| crystal | case | functional | mean separation of the defect's phosphorus atom from 3 neighbouring silicon atoms [Å] | net integrated spin magnetization [Bohr magnetons] |
|---|---|---|---|---|
| 4H-SiC | P dopant on a C site adjacent to a Sc dopant on a Si site, 4H, q = +1, Cs (nearly C_3v) | DFT-r2SCAN | 2.142 | 1 |